{"formula": "Bi₂SbZr₃", "sg": "Cmcm", "case": "-3% uniaxial deformation along [010]", "xc": "PET-MAD-S 1.6 (machine-learned potential)", "volume [Å³/atom]": 24.4}
{"formula": "Ag₂PdSn₄", "sg": "C2/m", "xc": "vdW-DF-cx", "remark": "doubtful: it includes the strain energy of another functional's geometry", "heat of formation [eV atom⁻¹]": -0.19}
{"formula": "Co₄Ge₃Ti", "sg": "I4/mmm", "case": "-1.2% (001) biaxial strain", "xc": "PET-OMat-S (machine-learned potential)", "E_strain [meV per atom]": 0.690, "mean in-plane normal stress in the tension-positive convention [GPa]": -0.574}
{"formula": "Ir₇Ni₅", "sg": "Pmm2", "xc": "HSE12s", "average DOS within approximately ±0.4 eV of the Fermi level [states/eV per atom]": 0.771}
{"formula": "AlNaSe₄Zn₂", "sg": "Ama2", "xc": "DFT-r2SCAN", "remark": "doubtful", "hole conductivity effective mass (directional harmonic mean) [m0]": 0.851}
{"formula": "AsS₃Si", "sg": "C2/m", "xc": "DFT (LDA)", "CBM effective mass [m0]": 0.46}
{"formula": "Al₆CuRu₂", "sg": "C2/c", "xc": "r2SCAN+SOC", "average DOS within approximately ±0.4 eV of the Fermi level [states/eV per atom]": 0.454, "ΔE vs. Immm order [meV per atom]": -0.075}
{"formula": "AuCuIn₂Pd₆", "sg": "P-1", "case": "-0.8% (001) biaxial strain", "xc": "DFT-PBEsol", "average DOS within approximately ±0.4 eV of the Fermi level [states/eV per atom]": 0.423, "E_strain [meV per atom]": 1.852, "mean in-plane normal stress in the tension-positive convention [GPa]": -2.467}
{"formula": "Ni₅Pt₇", "sg": "Pmm2", "case": "+1% (010) biaxial strain", "xc": "PET-OMat-S (machine-learned potential)", "E_strain [meV per atom]": 2.680, "mean in-plane normal stress in the tension-positive convention [GPa]": 3.141}
{"formula": "CdSe₄Te₂Zn₅", "sg": "P31m", "case": "-1.6% (0001) biaxial strain", "xc": "DFT-HSE06", "strain perpendicular to the (0001) plane [%]": 0.999}
{"formula": "InNbO4", "sg": "P2/c", "case": "+1.5% uniaxial strain along [010]", "xc": "MN15-L", "median of the energy distribution of optical transitions [eV]": 7.854}
{"formula": "alpha-oxygen (O)", "case": "-4.5% (100) biaxial strain", "xc": "rVV10+SOC", "magnetization M [Bohr magnetons per atom]": 1.00}
{"formula": "Rb2CuAuC4", "sg": "P4/mmm", "xc": "PBEsol+D3(BJ)+SOC", "calculated E_gap [eV]": 1.68}
{"formula": "ferruccite (sodium fluoroborate)", "case": "+2.4% uniaxial deformation along [001]", "xc": "HSE06@PBE", "calculated min. direct gap [eV]": 10.51}
{"formula": "MoNi5", "sg": "P-62m", "case": "at 5 GPa", "xc": "DFT-PBEsol", "volume [Å³/atom]": 10.9}
{"formula": "AlRhRuTi", "sg": "F-43m", "case": "-2.4% (110) biaxial strain", "xc": "DFT-r2SCAN", "average DOS within approximately ±0.2 eV of the Fermi level [states/eV per atom]": 0.042, "E_strain [meV per atom]": 24.77, "mean in-plane normal stress in the tension-positive convention [GPa]": -12.12}
{"formula": "Zr2Ti2CN3", "sg": "R3m", "xc": "DFT-HSE06", "average DOS within approximately ±0.2 eV of the Fermi level [states/eV per atom]": 0.277}
{"formula": "CdF₄Pb", "sg": "P4/mmm", "xc": "DFT-r2SCAN", "remark": "doubtful: two programs disagree under PBEsol", "transverse acoustic velocity v_T in polycrystalline form [km/s]": 1.943, "elastic Debye temperature θ_D [K]": 264.0}
{"formula": "tetragonal bismuth oxide bromide", "case": "-1.5% (001) biaxial strain", "xc": "r2SCAN+D3(BJ)", "calculated min. direct gap [eV]": 3.000, "measured": "unstrained BiOBr (P4/nmm): smallest direct gap = 3.0 eV (293 K, optical absorption)"}
{"formula": "As₄Cd₂SiSn", "sg": "Ama2", "xc": "r2SCAN0", "remark": "doubtful: it includes the strain energy of another functional's geometry", "ΔE vs. I-4 order [meV per atom]": 46.16}
{"formula": "Al₄BN₄P", "sg": "R3m", "xc": "rSCAN", "remark": "doubtful: it includes the strain energy of another functional's geometry", "heat of formation [eV atom⁻¹]": -0.93}
{"formula": "AgSiY", "sg": "P6₃/mmc", "xc": "PET-OMat-S (machine-learned potential)", "elastic stiffness c44 [GPa]": 52.44, "Voigt-Reuss-Hill Poisson ratio ν_VRH": 0.256, "speed of sound (longitudinal, polycrystalline) [km/s]": 5.028, "transverse acoustic velocity v_T in polycrystalline form [km/s]": 2.880, "elastic Debye temperature θ_D [K]": 346.7}
{"formula": "AlInPSb", "sg": "P3m1", "case": "keeping the InGaPSb lattice", "xc": "DFT-r2SCAN", "elastic stiffness c33 [GPa]": 134.5, "elastic stiffness c44 [GPa]": 25.12, "Voigt-Reuss-Hill Poisson ratio ν_VRH": 0.281, "speed of sound (longitudinal, polycrystalline) [km/s]": 4.873, "transverse acoustic velocity v_T in polycrystalline form [km/s]": 2.688, "elastic Debye temperature θ_D [K]": 296.4}
{"formula": "F₆K₂LaNa", "sg": "P4/mbm", "xc": "BLYP+D3", "calculated E_gap [eV]": 4.67}
{"formula": "MoZr₇", "sg": "P4/mmm", "xc": "PET-OMAD-S (machine-learned potential)", "elastic stiffness c44 [GPa]": 20.57, "Voigt-Reuss-Hill Poisson ratio ν_VRH": 0.424, "speed of sound (longitudinal, polycrystalline) [km/s]": 3.894, "transverse acoustic velocity v_T in polycrystalline form [km/s]": 1.411, "elastic Debye temperature θ_D [K]": 173.5}
{"formula": "Fe₂Mo", "sg": "P6₃/mmc", "case": "-0.75% (11-20) biaxial strain", "xc": "vdW-DF2", "remark": "doubtful", "average DOS within approximately ±0.4 eV of the Fermi level [states/eV per atom]": 1.175, "spin polarisation in the vicinity of the Fermi level [%]": 11.43, "largest atomic spin magnetic moment [μ_B]": 1.168}
{"formula": "Ag₅Pd₄", "sg": "Immm", "xc": "MACE-MPA-0 (machine-learned potential)", "minimum optical phonon frequency ω_min at the Γ point (imaginary modes negative) [cm-1]": 62.83}
{"formula": "CoInMgZr", "sg": "F-43m", "xc": "mTASK", "hole conductivity effective mass (directional harmonic mean) [m0]": 1.011}
{"formula": "Ca₅MgSTe₅", "sg": "Cm", "case": "-0.75% (100) biaxial strain", "xc": "PET-MAD-S 1.6+D3(BJ) (machine-learned potential)", "E_strain [meV per atom]": 0.868, "mean in-plane normal stress in the tension-positive convention [GPa]": -0.629}
{"formula": "C20H20S2", "sg": "P-1", "case": "at 1 GPa", "xc": "HSE06+D3", "longest C bond length in the first coordination shell [angstrom]": 1.498, "(V − V_0)/V_0 [%]": -7.685}
{"formula": "BaEuCu2Se2F2", "sg": "P4mm", "xc": "DFT-PBEsol", "optical reflectivity at a wavelength of 589 nm [%]": 24.54, "real part of the complex refractive index at 589 nm": 2.922, "k at 589 nm": 0.328, "real part of the complex refractive index at 193 nm": 2.323, "k at 193 nm": 2.288}
{"formula": "AgCuO₂", "sg": "P2₁/c", "case": "applied [100]–[010] shear of +3.6%", "xc": "LAK", "remark": "doubtful: the gap is so narrow that the bands may be crossed or inverted", "calculated min. direct gap [eV]": 0.459}